## amorphous In2O3 (a-In2O3), In atom (bonded to 5 O; to 6 O without the defect; 3.74 Å from the defect) at interstitial H (charge -1; as a hydroxyl; nearest metals In at 2.6 Å, In at 2.7 Å, In at 2.7 Å, In at 2.8 Å and In at 2.9 Å)
r2SCAN meta-GGA results
remark: such values missed their lab check, which had only other elements; a learned potential made the glass; it may ionize in a larger cell; metals trap two of the electrons, and in HSE06 such forms are almost never as stable as charge +1
¹¹⁵In quadrupolar coupling constant C_Q: 257 MHz
quadrupolar asymmetry: 0.40

## O-precovered Mo(110) (10.7 O per nm²) with adsorbed MoO2, 1.12 nm² cell
rev-vdW-DF2 results
remark: the layer rearranges into a higher form than its reference, and a lower one may exist; the layer has a lower arrangement that the search missed
Bader net charge Q_ads: -0.62 e
adsorption-induced work function change: 0.47 eV
largest harmonic frequency of the adsorbed species: 965 cm⁻¹

## clean a-Al2O3, ligand transfer O* + NbF5 → O-NbF4* + F*, which hands F to a top Al atom (originally bonded to 3 O), 1.11 nm² cell
rev-vdW-DF2//r²SCAN+rVV10 results
remark: not checked against measurements; a higher saddle may lie on the way; a ligand has nearly transferred in the adsorbed state; one patch of a glass that a learned potential made; other bonds change too
activation barrier relative to the adsorbed state: 0.41 eV
overall activation energy, taken as the largest climb from any state to a later one: 0.41 eV

## CH2CHOH/Co(0001) adsorption system
rev-vdW-DF2 results
remark: this method missed its lab check on binding energies
harmonic-oscillator adsorption free energy at 10 Pa, 200 °C: 0.18 eV
harmonic-oscillator adsorption free energy at 10 Pa, 300 °C: 0.45 eV
harmonic-oscillator adsorption free energy at 10 Pa, 400 °C: 0.72 eV